First-principles data

When the gas-phase ion-pair formation e⁻ + GaMe2(tBu) → GaMe(tBu)⁺ + CH3⁻ + e⁻ is calculated with r2SCAN-D4//ωB97X-D3(BJ) (remark: not checked against measurements), the thermochemical reaction threshold ΔE(0 K) is 8.86 eV. When the gas-phase dissociative electron attachment e⁻ + InH2(NMe2) → InH(NMe2) + H⁻ is calculated with ωB97M-V//ωB97X-D3(BJ) (remark: not checked against measurements), the thermochemical reaction threshold ΔE(0 K) is 2.34 eV. We ran ωB97M-V//ωB97X-D3(BJ) on the gas-phase ion-pair formation e⁻ + NiCl2(NHMe2) → NiCl(NHMe2)⁺ + Cl⁻ + e⁻ (remark: not checked against measurements) and found that its thermochemical reaction threshold ΔE(0 K) is 7.38 eV. When the gas-phase ion-pair formation e⁻ + TaCl2Br2 → TaCl2Br⁺ + Br⁻ + e⁻ is calculated with B2GP-PLYP-D3(BJ)//ωB97X-D3(BJ) (remark: not checked against measurements), the thermochemical reaction threshold ΔE(0 K) is 7.98 eV. When the SeO<sub>2</sub> + F⁺ + 2e⁻ channel in the electron ionization of gas-phase SeO<sub>2</sub>F is calculated with PBE0-D3(BJ)//ωB97X-D3(BJ) (remark: not checked against measurements), the thermochemical reaction threshold ΔE(0 K) is 19.36 eV. When the Cl⁻ + WH<sub>2</sub>Cl<sub>3</sub>⁺ ion-pair channel of gas-phase WH<sub>2</sub>Cl<sub>4</sub> under electron impact is calculated with ωB97M-V//ωB97X-D3(BJ) (remark: not checked against measurements), the thermochemical reaction threshold ΔE(0 K) is 7.30 eV. We ran PBE0-D3(BJ)//ωB97X-D3(BJ) on the gas-phase EI fragmentation pathway MoF(OH) + e⁻ → [MoF]⁺ + OH + 2e⁻ (remark: not checked against measurements) and found that its thermochemical reaction threshold ΔE(0 K) is 12.12 eV. We ran B2GP-PLYP-D3(BJ)//ωB97X-D3(BJ) on the gas-phase dissociative electron attachment e⁻ + SnMe3(SiMe3) → SnMe2(SiMe3)⁻ + CH3 (remark: not checked against measurements) and found that its thermochemical reaction threshold ΔE(0 K) is 1.19 eV. We ran ωB97M-V//ωB97X-D3(BJ) on electron-impact ion-pair formation from gas-phase AlF(NH<sub>2</sub>) yielding AlF⁺ and NH<sub>2</sub>⁻ (remark: not checked against measurements) and found that its thermochemical reaction threshold ΔE(0 K) is 11.24 eV. We ran B2GP-PLYP-D3(BJ)//ωB97X-D3(BJ) on the gas-phase ion-pair formation e⁻ + ZrMeCl2 → ZrCl2⁺ + CH3⁻ + e⁻ (remark: not checked against measurements) and found that its thermochemical reaction threshold ΔE(0 K) is 10.40 eV. We ran B2GP-PLYP-D3(BJ)//ωB97X-D3(BJ) on the process e⁻ + GaF<sub>2</sub>(NH<sub>2</sub>) → GaF<sub>2</sub> + NH<sub>2</sub>⁻ (dissociative attachment, gas phase) (remark: not checked against measurements) and found that its thermochemical reaction threshold ΔE(0 K) is 3.07 eV. We ran ωB97M-V//ωB97X-D3(BJ) on the gas-phase dissociative ionization e⁻ + Al(NEt2) → Al + NEt2⁺ (rearranged) + 2 e⁻ (remark: not checked against measurements) and found that its thermochemical reaction threshold ΔE(0 K) is 8.83 eV.